{"compound": "In-doped antipolar orthorhombic Pbca HfO2 with 6.25% In on the cation sites and 1.56% charge-compensating O vacancies on the O sites", "system": "epitaxially strained to the (001) plane of the polar phase at 0% biaxial strain, in its own lowest-energy orientation, single Hf30In2O63 SQS", "method": "r²SCAN+rVV10", "cell volume normalized per cation site [Å3]": 33.16, "average in-plane normal stress, (σ1 + σ2)/2, tension positive [GPa]": 1.2}
{"compound": "Ru substituting for Al at the coincidence interface of RhAl(110) with O-terminated α-quartz SiO2(0001)", "system": "one solute atom per 1.25 nm², matched at 10:6 surface cells, rotated by 0°, SiO2 strained by 0.9% and -1.1%", "method": "RPBE", "remark": "not checked against measurements; an idealized interface, with no sites tried inside the SiO2; the partner has distorted", "E_seg,min (from a substitutional site in bulk RhAl, negative if bound) [eV]": -0.29}
{"compound": "hexagonal niobium disilicide", "space_group": "#180", "system": "vacancy-mediated vanadium diffusion, substitutional on the Nb site, paired with V_Nb", "method": "r2SCAN", "QTAIM (Bader) net atomic charge of V at the saddle point [e]": 0.90, "V magnetic moment at the saddle point [μ_B]": 0.01, "transition-state relaxation volume [Å3]": -2.1, "nearest vanadium-silicon distance at the transition state [Å]": 2.40}
{"compound": "encounter complex for gas-phase conversion of MoBr4 and SiH(CH3)3 into MoHBr3 and SiBr(CH3)3 by ligand exchange", "system": "triplet spin state", "method": "ωB97X-D3(BJ)", "interatomic distance R(Mo-Br) for the bond cleaved during the reaction [Å]": 2.39, "Mayer bond order of the reaction's scissile Mo–Br bond": 1.11, "interatomic distance R(Si-H) for the bond cleaved during the reaction [Å]": 1.51, "Mayer bond order of the reaction's scissile Si–H bond": 0.59, "Mo-H internuclear distance for the bond formed in going from reactants to products [Å]": 1.88, "MBO of the Mo–H bond that forms in the reaction": 0.27}
{"compound": "otherwise H-covered Si(001)-2×1 with rebonded SB steps", "system": "reaction SiH2Br2(g) → SiH2Br* + Br* (dissociative adsorption) at two neighbouring rebonded atoms at a step's foot (bare Si and bare Si), 4.73 nm² cell", "method": "RPBE//r²SCAN+rVV10", "remark": "r2SCAN+rVV10 missed its lab check on barriers; a lower path may exist", "barrier height referenced to the adsorbed state [eV]": 0.02, "ΔETS with reactants at infinite separation as reference [eV]": 0.10, "Ea,rev [eV]": 2.10, "energetic span δE, max(Ej − Ei) with state j after state i [eV]": 0.10}
{"compound": "hydroxyl-covered (0001) face of hexagonal La2O3 with an areal density of 10.0 OH nm⁻²", "system": "reaction O-Ta(NtBu)(NEt2)2* + H2O → O-Ta(NtBu)(NEt2)(OH)* + HNEt2 (co-reactant's ligand exchange; following O-H* + Ta(NtBu)(NEt2)3 → O-Ta(NtBu)(NEt2)2* + HNEt2; the grafted Ta is bonded to one O and one OH of the surface), lateral cell area of 1.20 nm²", "method": "HSE06-D3(BJ)//r²SCAN+rVV10", "remark": "r2SCAN+rVV10 missed its lab check on barriers; the barrier may be largely the molecule's release from another site", "barrier height referenced to the adsorbed state [eV]": 0.38, "ΔETS with reactants at infinite separation as reference [eV]": -0.45, "reverse barrier height with respect to the products in their adsorbed state [eV]": 0.32, "overall kinetic barrier for reaction and desorption (largest cumulative climb between any state and a later one) [eV]": 0.57}
{"compound": "Y–Gd co-doped polar o-phase ZrO2 (Pca2_1) with Y on 3.12% and Gd on 3.12% of cation sites, compensated by vacancies on 1.56% of O sites", "system": "zero external stress, one Zr30YGdO63 SQS supercell, one domain, index 1 for the long axis and 3 for the polar axis, pointing along P relative to fluorite", "method": "PBEsol", "remark": "not checked against measurements", "elastic stiffness constant C44 [GPa]": 76, "elastic stiffness constant C55 [GPa]": 73, "elastic stiffness constant C66 [GPa]": 106}
{"compound": "amorphous SnO2 containing an H_i defect", "system": "156-atom model no. 4", "method": "HISS + transition-state theory with r²SCAN prefactors", "remark": "a learned potential made the glass; the activation energy is too high, to judge by measurements on In-Ga-Zn oxides", "Ea of defect diffusion in charge state +1, 100–400 °C [eV]": 1.14, "log D0 (base 10, D0 in cm²/s) from the Arrhenius relation D = D0 exp(-Ea/kT), q = +1, 100 to 400 °C": -2.3}
{"compound": "amorphous indium zinc oxide with an atomic In:Zn ratio of 1:2", "system": "O atom (bonded to 1 In and 3 Zn at 1.96 to 2.19 Å), quenched sample no. 6, free of defects", "method": "LAK on r²SCAN geometries", "remark": "such values missed their lab check; a learned potential made the glass", "NQCC C_Q for ¹⁷O [MHz]": -1.87}
{"compound": "wurtzite aluminum nitride", "system": "sulfur substitutional on nitrogen paired with a vacancy on the nitrogen sublattice (S_N–V_N), charge -1, spin 1/2, about C1 symmetry, nucleus: S with 4 Al at 2.21 to 2.33 Å, part of the defect, 3.46 Å from the atom with the most spin", "method": "DD-PBE0 on HSE06 geometries", "spin density integrated over the atom's Voronoi cell [electrons]": 0.012}
{"compound": "glassy SiO_x at x = 1.5 (Si44O66 structural model)", "system": "reaction Si-O + NH3 → Si-NH2 + H-O of one molecule with one Si-O bond, single site chosen for a low-energy product: bond length 1.63 Å, Si under attack with 4 O neighbors, departing O with 2 Si neighbors and a bond angle of 153°", "method": "r²SCAN on r²SCAN+rVV10 geometries", "remark": "not checked against measurements; the glass is a bond-switching model", "reactant complex energy with respect to the isolated molecule and the empty glass [eV]": -0.16}
{"compound": "non-crystalline GeSe", "system": "reaction Ge-Ge + CH3OH → Ge-OCH3 + H-Ge of one molecule with one Ge-Ge bond, at a representative 2.6 Å bond whose attacked Ge binds 3 Se and 1 Ge and whose leaving Ge binds 2 Se and 1 Ge at 94° and 103° to the bond", "method": "r²SCAN+rVV10", "remark": "a learned potential made the glass", "zero-point energy correction to the pre-reaction complex energy (relative to the free gas and the empty glass) [eV]": 0.06}
{"compound": "o-hafnium oxide", "space_group": "#29", "system": "aluminum substitutional on hafnium paired with a silicon substitutional on hafnium (Al_Hf–Si_Hf), charge 0, spin 1/2, about C1 symmetry, nucleus: O with 1 Al at 1.95 Å and 2 Hf at 2.25 to 2.41 Å, with the most spin", "method": "HSE06", "remark": "a lower, rearranged state exists; the electron may be partly the host's own", "site-projected net spin of p character (PAW sphere) [electrons]": 0.635}
{"compound": "ferroelectric o-phase (Pca21) HfO2 (111) layer between two grounded Ru (0001) contacts", "system": "6 cation planes thick, hcp Ru strained to fit the film, abrupt single-domain model, polarization counted from cubic fluorite, with 1/2 O added and 1/2 H added for each outermost cation at its top interface, polarized toward the top interface", "method": "LDA on r²SCAN+rVV10 geometries", "remark": "not checked against measurements", "out-of-plane electric field Ez inside the film (negative if antiparallel to P) [MV/cm]": 1.2}
{"compound": "zinc blende aluminum phosphide", "system": "zinc substitutional on aluminum (Zn_Al), net charge -1 e", "method": "HSE06 (partly with r²SCAN force constants) + T-matrix", "remark": "not checked against measurements; the defect's scattering is probably a little low; a charged defect's resonance can depend on the cell's size", "lowest phonon scattering resonance frequency (sharp or broad) from phase-shift analysis [THz]": 3.0}
{"compound": "adsorbate-free β-Si3N4(0001)", "system": "surface N atom (bonded to 2 Si, and to N of the adsorbate; 0.3 Å below the adsorbate-free surface's top heavy atom) beside intact adsorbed N2O, surface coverage 0.67 nm⁻²", "method": "r²SCAN ΔSCF on r²SCAN+rVV10 geometries", "remark": "its lab check passed, but had no case like this; the surface is metastable, as it has a lower form", "BE(N 1s) relative to E_vac of the surface prior to adsorption (single-line experimental calibration) [eV]": 404.87, "EB(N 1s) − EB(substrate N 1s) [eV]": 2.24, "initial-state term of ΔEB(N 1s) relative to the substrate line [eV]": 2.00, "final-state relaxation term in BE(N 1s) − BE(substrate N 1s) [eV]": 0.24}
{"compound": "gas-phase ligand-exchange reaction NiCl2 + AlI3 → NiClI + AlClI2", "method": "ωB97M-V//ωB97X-D3(BJ)", "remark": "not checked against measurements", "enthalpy change of the reaction at 298 K [kJ/mol]": -27.5, "molar Gibbs energy change on reaction at 100 °C and a pressure of 1 bar [kJ/mol]": -33.7, "molar Gibbs energy change on reaction at 200 °C and a pressure of 1 bar [kJ/mol]": -35.5, "molar Gibbs energy change on reaction at 300 °C and a pressure of 1 bar [kJ/mol]": -37.3, "molar Gibbs energy change on reaction at 400 °C and a pressure of 1 bar [kJ/mol]": -39.2}
{"compound": "amorphous multicomponent oxide with In, Ga and Zn cations in a mole ratio of 1:1:4", "system": "Zn atom (bonded to 4 O; 3.80 Å from the defect) at an O vacancy holding one H (charge +1; as H on metal; the missing O was bonded to 1 In, 1 Ga and 2 Zn; nearest metals Ga at 1.8 Å, Zn at 2.0 Å, In at 2.5 Å, Zn at 2.6 Å and Ga at 3.2 Å)", "method": "HSE06 on r²SCAN geometries", "remark": "such values missed their lab check; a learned potential made the glass; the sign means little, as η is near 1", "⁶⁷Zn quadrupole coupling C_Q (eQV_zz/h) [MHz]": 15.5}
{"compound": "amorphous gallium zinc oxide with an atomic Ga:Zn ratio of 1:2", "system": "Zn atom (neighbours O at 1.93, 2.00, 2.06 and 2.11 Å; nearest metal Zn at 2.70 Å; 3.72 Å from the defect) at an O vacancy holding one H (charge 0; as H on metal; the missing O was bonded to 1 Ga and 3 Zn; nearest metals Ga at 2.0 Å, Zn at 2.0 Å, Zn at 2.5 Å, Zn at 2.5 Å and Zn at 2.8 Å)", "method": "HSE06 on r²SCAN geometries", "remark": "a learned potential made the glass; this form is never the stable one in HSE06", "site-projected s spin magnetisation (PAW sphere) [electrons]": 0.002, "spin-up minus spin-down p occupancy of the atom's PAW sphere [electrons]": 0.003, "net spin of d character in the atom's projector augmented-wave sphere [electrons]": 0.002}
{"compound": "monoclinic ZrO2", "space_group": "P21/c", "system": "Mn on Zr's site, charge 0, spin 3/2, about C1 symmetry, nucleus: Mn with 6 O at 1.84 to 2.16 Å, part of the defect and with the most spin", "method": "HSE06", "spin density integrated over the atom's Voronoi cell [electrons]": 3.089, "l = 0 projected spin population in the atom's PAW sphere [electrons]": 0.019, "site-projected net spin of p character (PAW sphere) [electrons]": 0.027, "d contribution to the site's PAW-sphere spin magnetisation [electrons]": 3.034}
{"compound": "amorphous InGaZnO4 surface with 6.9 OH groups per square nanometer", "system": "reaction O-H* + InMe2(dmp) → O-InMe(dmp)* + CH4 (first ligand exchange; dmp = 3-dimethylaminopropyl), lateral cell size 1.16 nm²", "method": "r²SCAN+rVV10", "remark": "not checked against measurements; one patch of a glass that a learned potential made", "energy of the separated products relative to the separated reactants [eV]": -2.08, "pre-desorption reaction energy E_rxn (vs. separated reactants) [eV]": -2.38, "ΔE for desorption of the volatile product [eV]": 0.31}
{"compound": "reaction SiHCl3* → SiCl3* + H* on Si-terminated CoSi2(111) precovered with 0.7 iPr-dad per nm²", "system": "1.49 nm² cell, iPr-dad: 1,4-diisopropyl-1,4-diazabutadiene", "method": "rev-vdW-DF2", "remark": "this method missed its lab check on clean surfaces' barriers; DFT didn't follow the whole path; the clean surface's cell may differ in width", "coverage-induced shift of the transition-state energy from its clean-surface value, both relative to the gas phase [eV]": -0.23}
{"compound": "reaction 9 Cu(dmap)2(g) + 15 [AlH(CH3)2]2(g) → Cu9Al4(s) + 18 Al(dmap)(CH3)2(g) + 8 Al(CH3)3(g) + 15 H2(g)", "system": "dmap: 1-dimethylamino-2-propoxide", "method": "ωB97M(2) with measured sublimation enthalpies and rev-vdW-DF2's formation energy of the solid", "remark": "the same calculation in ωB97M-V missed its lab check", "ΔHr at 298 K [eV]": -36.47}
{"compound": "hydroxylated (101) face of α-cristobalite SiO2 with 4.9 OH nm⁻² present as single silanols", "system": "band of the rock of CH3 bonded to Si (mixed with the antisymmetric Si-C stretch of CH3 bonded to Si; the 3rd highest in wavenumber of 3 such; 2 modes per cell) at the reacting site before the step O-SiMe3* + HfCl4 → O-HfCl3* + SiMe3Cl (earlier: SiMe3(NMe2) binds at O-H and loses NMe2 as HNMe2), A_cell = 1.6 nm²", "method": "r²SCAN+rVV10", "remark": "less sure, as it couples to atoms that were held", "contribution of the assigned motion to the band [%]": 64}